crystal; case; functional; remark; result
F interstitial in amorphous In-Ga-Zn-O (In:Ga:Zn = 10:1:1); mean over sites; HSE06 + transition-state theory with r2SCAN prefactors; "a learned potential made the glass; not checked against measurements; a lower hop is often missed; one hop doesn't show how mobile it is"; "log10 of the lowest-barrier hop rate per second, charge -1, F moving to another site, at 100 °C -2.7; log10 of the lowest-barrier hop rate per second, charge -1, F moving to another site, at 250 °C 1.8; log10 of the lowest-barrier hop rate per second, charge -1, F moving to another site, at 400 °C 4.3"
amorphous indium-zinc oxide (2:1 In:Zn); "In atom (bonded to 6 O; 3.64 Å from the defect) at interstitial H (charge +1; as a hydroxyl; nearest metals Zn at 2.4 Å, In at 2.5 Å, Zn at 2.5 Å, In at 2.9 Å and Zn at 3.1 Å)"; LAK on r2SCAN geometries; "such values missed their lab check, which had only other elements; a learned potential made the glass"; ¹¹⁵In NMR quadrupolar coupling parameter C_Q 97 MHz